DFT results

- AgAl3O5 (C2/m): r2SCAN density 5.01 g/cm³, cohesive energy 5.84 eV/atom
- K2Gd3YCl8 (P-1): r2SCAN energy of formation -2.2 eV/atom
- CaSn2 (R-3m): r²SCAN+rVV10 net moment 0.0 μB/atom
- Li4Mn3Sn2O9 (P63cm): r²SCAN+U magnetisation with spins free to turn 0.00 T, net moment per magnetic atom with spins free to turn 0.00 μB